At the mBJ level, tetragonal As2LaO8Sb (space group I-4) shows a mean electron mass of 0.87 electron masses.

At the r²SCAN level, HfZr2PbO8 (space group I-42m) shows a mean electron mass of 0.77 electron masses.

According to r²SCAN, trigonal Hg2PbSSe2 (space group P3m1) (remark: doubtful: the gap is so narrow that the bands may be inverted) has a mean electron mass of 0.09 electron masses.

According to SG4, hexagonal FrS2Sc (space group P63/mmc) has a mean electron mass of 0.49 electron masses.

According to PBEsol, monoclinic Bi2La2O4SSe (space group Pm) has a mean electron mass of 0.88 electron masses.

According to r2SCAN+D3(BJ), trigonal S4SnTi (space group P3m1) has a mean electron mass of 0.90 electron masses.

At the HISS level, triclinic Cd5SSe2Te2 (space group P1) shows a mean electron mass of 0.13 electron masses.

According to r²SCAN, tetragonal As4BeGe2Mg (space group I-4) has a mean electron mass of 0.21 electron masses.

At the PBEsol level, rhombohedral Cs4H5K (space group R-3m) (remark: doubtful) shows a mean electron mass of 0.47 electron masses.

At the rVV10 level, As2SSe2 (space group C2/m) shows a mean electron mass of 0.13 electron masses.

At the r²SCAN level, SrCaMgAsSb (space group Cmc21) shows a mean electron mass of 0.32 electron masses.

At the SCAN level, rhombohedral AsKLi2 (space group R3m) shows a mean electron mass of 0.22 electron masses.

At the r2SCAN+rVV10 level, ZrTi2S5Se (space group Cm) (remark: doubtful: the gap is so narrow that the bands may be inverted) shows a mean electron mass of 0.65 electron masses.

At the r²SCAN level, MgZnGeS4 (space group I-4) shows a mean electron mass of 0.33 electron masses.

According to r²SCAN, trigonal Cd3Mg3S5Se (space group P3m1) has a mean electron mass of 0.24 electron masses.

According to r²SCAN, triclinic CdMg5S2Se4 (space group P1) has a mean electron mass of 0.23 electron masses.

According to PBEsol, cubic AuIK2 (space group Fm-3m) has a mean electron mass of 0.40 electron masses.

According to AM05, In2Al5Sb4As3 (space group R3m) has a mean electron mass of 0.04 electron masses.

At the LDA level, rhombohedral As2BaMg2O8 (space group R-3) shows a mean electron mass of 0.42 electron masses.

According to PBEsol, monoclinic CdGeK2S4 (space group C2) has a mean electron mass of 0.34 electron masses.

According to PBEsol, tetragonal AgCdCuSe4Si (space group I-4) (remark: doubtful: the gap is so narrow that the bands may be inverted) has a mean electron mass of 0.05 electron masses.

According to HLE16, Cs2SeCl4Br2 (space group I4/mmm) has a mean electron mass of 1.06 electron masses.

According to HSE06, cubic Li3O4Sb (space group P-43n) has a mean electron mass of 0.52 electron masses.

According to mBJ, monoclinic AuI2Tl (space group C2/m) has a mean electron mass of 0.83 electron masses.